DFT results

crystal & case & theory & remark & mean bond length of O bound to 3 cations (at the face with the higher vacuum level) [Å] & mean Bader charge of O bound to 3 cations (at the face with the higher vacuum level) [e] & mean bond length of OH bound to 1 cation (at the face with the higher vacuum level) [Å] & mean Bader charge of OH bound to 1 cation (at the face with the higher vacuum level) [e] & mean bond length of OH bound to 2 cations (at the face with the higher vacuum level) [Å] & mean Bader charge of OH bound to 2 cations (at the face with the higher vacuum level) [e] \\
\hline
isolated slab with 8 metal-atom layers built from bulk P21/c HfO$_{2}$ in the ($\bar{1}$01) orientation & H$_{2}$O uptake: 3 per 35 Å² per face & r²SCAN+rVV10 & not checked against measurements; sensitive to the arrangement of H & 2.10 & -1.30 & 2.11 & -0.69 & 2.15 & -0.68 \\